When Heusler MnRh2Ge is calculated with DFT (PBEsol), the formation energy per atom is -0.41 eV/atom.